Calculated properties

Crystal & Space group & System & Theory & Remark & Result \\
\hline
neutral He atom interacting with a neutral Pb atom in vacuum & - & lowest electronic state found, head-on collision, by centre-of-mass energy & scalar-relativistic Hartree-Fock & not checked against measurements & apsis of the collision at 300 eV 0.4954 angstrom; apsis of the collision at 1000 eV 0.3132 angstrom; apsis of the collision at 3000 eV 0.1893 angstrom \\
gas-phase dissociative electron attachment e⁻ + SnEt4 → SnEt3 + C2H5⁻ & - & - & ωB97M-V//ωB97X-D3(BJ) & not checked against measurements & thermochemical reaction threshold ΔE(0 K) 3.01 eV \\
a-SiO$_2$ slab with 4.1 surface OH per nm² & - & reaction O-H* + CoCp2 → O-Co(C5H5)* + CpH (CoCp2 = bis(cyclopentadienyl)cobalt) at a full inhibitor layer of acetic acid (bound by AcOH + OH* → C2H3O2* + H2O; 3.4 per nm²), 1.45 nm² cell & rev-vdW-DF2//r2SCAN+rVV10 & not checked against measurements; one patch of a glass that a learned potential made; the slab has a lower form & reaction energy before product desorption, relative to the separated reactants 0.79 eV; overall energy change of reaction from isolated reactants to isolated products 1.04 eV \\
added Cu atom in a-HfSiO$_4$ & - & charge +2, mean over cells' lowest sites & DFT (r2SCAN) & this method missed its lab check; a learned potential made the glass & NN distance around Cu 1.88 angstrom \\
SiO2 on Si(001) (model 3) & - & Si atom (bonded to 2 O at 1.63 to 1.64 Å and 2 Si at 2.28 to 2.33 Å; 1.8 Å from the defect's centre; 0.8 Å into the Si from the interface) at a regular Si-Si bond with added H (charge +1; 1.1 Å into the Si from the interface) in a stack & r2SCAN ΔSCF on HSE06 geometries & atoms' shifts narrowly missed their lab check; one small model of the interface; the named bond stays whole, and another breaks; the frozen core made Si's shifts 12% too large in test molecules & ΔE$_B$(Si 2p) referenced to the mean E$_B$ inside the Si without the defect 2.18 eV \\
5-atom Ta cluster on the bare TiN(100) surface & - & unreacted with the surface & DFT (PBEsol) & the same calculation in r2SCAN+rVV10 missed its lab check & energy of the heaped or upright form less the flat-lying form -0.07 eV \\
bare NiSi(010), in the setting Pnma, whose b is the shortest axis & - & Cl atom (bonded to Si, and to Ni of the surface) of intact adsorbed Si2Cl6, coverage 0.89 per nm² & r2SCAN on r2SCAN+rVV10 geometries & the thin slab distorts; the surface is metastable, as it has a lower form; at best metastable, as a reacted form is lower & ground-state q$_{Bader}$(Cl) -0.73 e; Q$_{Bader}$ of Cl (final state, incl. core-hole charge) -0.12 e; Bader electrons gained by the adsorbate upon core-hole creation (overestimates the charge transfer) 0.55 \\
aqueous H$_2$O + P(O)(OH)$_2$(OB(OH)$_2$) reaction that gives H$_3$PO$_4$ + B(OH)$_3$ & - & undissociated molecules at 1 mol/L in pure water, no explicit solvent & LC-ωPBE-D3(BJ)/SMD//B3LYP-D4 & checked against only a few measurements & ΔG of reaction (25 °C) -18.0 kJ mol⁻¹ \\
neutral O atom interacting with a neutral Pd atom in vacuum & - & lowest electronic state found, head-on collision, by centre-of-mass energy & scalar-relativistic MP2 & not checked against measurements & apsis of the collision at 1000 eV 0.4508 angstrom \\
amorphous InGaZnO$_4$ with a low mass density of 4.75 g cm⁻³ & - & Ga atom (bonded to 4 O at 1.82 to 1.89 Å), defect-free, quenched sample 8 & LAK on r2SCAN geometries & such values missed their lab check; a learned potential made the glass & ⁷¹Ga quadrupolar coupling constant C_Q -19.8 MHz \\
O$_2$ molecule at an interstitial site in amorphous InGaZnO with an In:Ga:Zn ratio of 2:1:1 & - & at a site beside a void where it rests at charge 0 as a triplet O2 molecule, with O bonded to no metal, and O bonded to Zn at 2.49 Å, Fermi level at the conduction band minimum, against O2 gas & DFT (r2SCAN) & a learned potential made the glass; not checked against measurements, and a related check on crystals missed; without dispersion; one site in one model & charged-state formation energy (q = 0) 0.79 eV \\
Pb$_3$CuHf$_5$ & P6$_3$/mcm & r2SCAN structure & r2SCAN+SOC & - & ⟨v$_F$⟩ 2.98 ×10⁵ m/s \\
gas-phase process AlCl2(PH3)⁻ → AlCl2⁻ + PH3 (parent anion made up of loosely bound fragments) & - & - & ωB97M-V//ωB97X-D3(BJ) & not checked against measurements & dissociation energy at 0 K 0.16 eV \\
amorphous In-Ga oxide (In:Ga = 1:1) & - & Ga atom (bonded to 4 O at 1.81 to 1.97 Å), defect-free, quenched sample 3 & HSE06 on r2SCAN geometries & such values missed their lab check; a learned potential made the glass & ⁷¹Ga quadrupolar coupling constant C_Q 30.8 MHz \\
cubic GaAs & - & C in an interstitial position (C$_{i}$), charge +1, spin 1/2, about C2v symmetry, nucleus: As with 1 C at 1.92 Å and 3 Ga at 2.46 to 2.61 Å, 1.92 Å from the atom with the most spin, mean of 2 alike & hybrid DFT (HSE06) & - & C$_Q$(⁷⁵As) 89.4 MHz; EFG asymmetry (V$_{xx}$ − V$_{yy}$)/V$_{zz}$ 0.45; atomic spin population (Voronoi partitioning) 0.007 electrons; PAW-sphere s spin population of the atom -0.002 electrons; p-projected spin magnetization within the atom's PAW sphere -0.015 electrons; d contribution to the site's PAW-sphere spin magnetisation 0.010 electrons \\
a free-standing (110) film of 8 cation layers cut from tetragonal (P42/nmc) Hf0.5Zr0.5O2 & - & indexed on a 3.6 × 3.6 × 5.2 Å cell, Hf and Zr in alternate planes, with 2 H2O taken up on each face per 26 Å² cell & PBEsol on r2SCAN+rVV10 geometries & not checked against measurements & parent-crystal ΔE vs. bulk monoclinic (P21/c) 106.6 meV per cation \\
neutral Cu atom interacting with a neutral Y atom in vacuum & - & lowest electronic state found, relative to the separate atoms & scalar-relativistic r2SCAN & not checked against measurements & interaction energy at a separation of 1.2 Å 44.19 eV; interaction energy at a separation of 1.3 Å 27.50 eV; interaction energy at a separation of 1.4 Å 16.95 eV; interaction energy at a separation of 1.5 Å 10.31 eV; interaction energy at a separation of 1.6 Å 6.126 eV; interaction energy at a separation of 1.8 Å 1.637 eV \\
4H-SiC & - & vacancy–O complex (V$_{Si}$–O$_{i}$), 4H polytype, charge +1, spin 1/2, on the hexagonal site of Si, about Cs symmetry, nucleus: Si with 4 C at 1.88 to 1.89 Å, 4.59 Å from the atom with the most spin & r2SCAN on HSE06 geometries & a lower, rearranged state exists; the isotropic part lacks core polarization & isotropic hyperfine interaction with the ²⁹Si nucleus -6.88 MHz; ²⁹Si dipolar hyperfine coupling T (A∥ = a$_{iso}$ + 2T) -1.37 MHz \\
a shorted capacitor of tetragonal (P4mm) KNbO3 (001) between RuO2-ended SrRuO3(001) electrodes & - & 17 cation planes thick, ending in KO, cubic perovskite SrRuO3 strained to fit the film, abrupt single-domain model, at the interface that the polarization points toward & r2SCAN+rVV10 & not checked against measurements & number of contacts per unit area between film K and electrode Ru atoms 25.4 per nm²; shortest contact distance between film K and electrode Ru atoms 3.38 angstrom; mean contact distance d(K_film–Ru_electrode) 3.38 angstrom; number of contacts per unit area between film K and electrode Sr atoms 6.3 per nm²; shortest contact distance between film K and electrode Sr atoms 3.80 angstrom; mean contact distance d(K_film–Sr_electrode) 3.80 angstrom \\
substitutional Ru at a site 3.1 Å below the W(100) surface & - & - & RPBE on rescaled rev-vdW-DF2 geometries & the same calculation in rev-vdW-DF2 missed its lab check on pure metals & Ru-for-W substitution energy vs. solid ruthenium and tungsten 0.75 eV; solute segregation energy (zero at the corresponding site 4.6 Å deep, negative where this site is more stable) 0.18 eV \\
a-HfO$_2$ slab with 6.7 surface OH per nm² & - & reaction OH* + EtOH → OEt* + H2O (EtOH = ethanol), 1.19 nm² cell, gas at 10 Pa & transition-state theory on ωB97M-V//r2SCAN+rVV10 & not checked against measurements; one patch of a glass that a learned potential made & E$_a$ for desorption of the gaseous product (Arrhenius, 250 °C) 0.87 eV; log10 k in s⁻¹ for the product desorption step at 250 °C 8.0 \\
threefold-coordinated Si with back bonds to one Ge, one O and one Si near the interface of HfO$_2$/SiO$_2$ on Si-strained Si$_{0.75}$Ge$_{0.25}$(001) & - & 0.6 Å into the Si0.75Ge0.25 from interface 1, the upper (001) face of Si0.75Ge0.25 against SiO2, total charge +1, reaction: Si-H + H on an anion → bare Si + H2 & hybrid DFT (HSE06) & one path at one site in one model; the reactants have a lower arrangement; this method missed its lab check & E$_{TS}$ − E$_{IS}$ 0.25 eV; E$_{FS}$ − E$_{IS}$ 0.00 eV \\
the gas-phase ion-pair formation e⁻ + BF3(NHMe2) → BF2(NHMe2)⁺ + F⁻ + e⁻ & - & - & PBE0-D3(BJ)//ωB97X-D3(BJ) & not checked against measurements & thermochemical reaction threshold ΔE(0 K) 8.94 eV \\
hexagonal GaN & - & substitutional Pd on the Ga site (PdGa), in its lowest form at each charge & hybrid DFT (HSE06) & not checked against measurements & (0/-1) acceptor level above the valence band 2.07 eV; linear pressure coefficient of ε(0/-1) − E$_{VBM}$ 8 meV/GPa; pressure coefficient of the depth of the (0/-1) charge transition level below the conduction band edge 30 meV/GPa \\